DFT results

According to r²SCAN+rVV10, RhAu8 (I4/mmm) has a cell volume per atom of 16.8 A^3/atom.